Computed values

r²SCAN+rVV10 on rev-vdW-DF2 geometries run on clean Ru(0001) single-crystal surface, ordered monolayer of the sulfonic acid C4H10O3S (R-SO3H → RSO3* + ½ H2, R = butyl), 3.97 molecules per nm², 1 per cell (remark: not checked against measurements) finished: energy change per molecule on reaction of the gas with the uncoated surface (negative if energy is released) = -2.37 eV, work function of the bare surface = 5.17 eV
LAK on r²SCAN geometries run on amorphous In-Ga-Zn-O (In:Ga:Zn = 2:1:1), O atom (bonded to 2 In, 1 Ga and 1 Zn; 3.19 Å from the defect) at interstitial H (charge -1; as a hydroxyl; nearest metals Ga at 2.4 Å, Zn at 2.5 Å, In at 2.6 Å, Zn at 2.7 Å and Ga at 3.1 Å) (remark: such values missed their lab check; a learned potential made the glass; metals trap two of the electrons, and in HSE06 such forms are almost never as stable as charge +1; includes a lasting rearrangement of the glass) finished: nuclear quadrupole coupling constant C_Q of ¹⁷O = 2.02 MHz
r2SCAN meta-GGA run on Ru(0001)/Ti(0001) coincidence interface with a solute Ta atom, one solute atom per 1.01 nm², matched at 16:13 surface cells, rotated by 13.9°, Ti strained by 2.2% and 2.2% (remark: not checked against measurements; an idealized interface, with no sites tried inside the Ti) finished: energy change on moving the solute from a substitutional site in bulk Ru to the most stable segregation site = -0.25 eV
r²SCAN + T-matrix and Boltzmann transport run on tetragonal germanium dioxide, vacant O lattice site, charge +2, no free-carrier scattering, 1e20 defects/cm³ (remark: this method missed its lab check on dopants that give free carriers; the defect's scattering is probably a little low; a lower structure may have been missed; this charge state may not be the stable one) finished: average phonon-defect scattering rate at 1.5 THz = 0.54 ns⁻¹, average phonon-defect scattering rate at 2 THz = 1.9 ns⁻¹, average phonon-defect scattering rate at 3 THz = 12 ns⁻¹, average phonon-defect scattering rate at 4 THz = 55 ns⁻¹, average phonon-defect scattering rate at 6 THz = 51 ns⁻¹, average phonon-defect scattering rate at 8 THz = 93 ns⁻¹
rev-vdW-DF2//r²SCAN+rVV10 run on H2S adsorbed on graphite(0001), coverage 0.77 per nm², intact (remark: not checked against measurements) finished: E_ads (negative for stable adsorption) = -0.18 eV
r2SCAN meta-GGA run on Ti at the coincidence interface between Al(111) and Ti-terminated TiN(111), most stable site, one solute atom per 0.90 nm², matched at 13:12 surface cells, rotated by 16.1°, TiN strained by -1.7% and -1.7% (remark: an idealized interface, with no sites tried inside the TiN; may depend on the cell's size) finished: d_min(Ti-Al) at the Ti solute = 2.74 Å, m_Hirshfeld of the Ti solute = 0.00 Bohr magnetons, Voronoi volume of the Ti solute = 15.9 Å3
rev-vdW-DF2 run on CH3C(CH)C(CH2)CH3 adsorption on Ru/Si-terminated CsCl-type RuSi(110) finished: adsorbate net charge from Bader charge analysis = -0.89 e, work function shift on adsorption at 1 adsorbate per 0.97 nm² = -0.92 eV, highest adsorbate normal-mode frequency (harmonic approximation) = 3085 cm⁻¹
transition-state theory on RPBE with r²SCAN+rVV10's prefactor run on Ag adatom at a close-packed Mo(110) step (remark: the same calculation in r2SCAN+rVV10 missed its lab check on barriers; only a scale, as the barrier is under 3 kT) finished: step-edge diffusion hop rate per path along the lower side of the step at 400 °C = 6.6e+10 s⁻¹